* substitutional As at the Si dangling-bond position (2 Si + 1 O back bonds) near HfSiO4/Si(001), 0.6 Å into the Si from interface 2, the lower (001) face of Si against HfSiO4: HISS (remark: one site in one model; not checked against measurements) passivation reaction energy (negative if exothermic) exchanging atoms with grey As and Si (Fermi level at mid-gap of Si) -0.10 eV